DFT results

Within GGA-PBEsol, rock-salt VC [Fm-3m] is found to have a density of states within about 0.4 eV of the Fermi energy of 0.547 states/eV per atom. Within GGA-PBE, a neutral Ru vacancy in CsCl-type SiRu [Pm-3m, no. 221] (32 atoms per supercell) is found to have a density of states within about 0.4 eV of the Fermi energy of 0.212 states/eV per atom. Pb substituting for Zn in NaTl-type LiZn [Fd-3m] (1 in 16) was studied in GGA-PBEsol, where its density of states within about 0.4 eV of the Fermi energy equals 0.301 states/eV per atom. Within GGA-PBEsol, Ti8Si7Ge [C2/m] is found to have a density of states within about 0.4 eV of the Fermi energy of 0.611 states/eV per atom.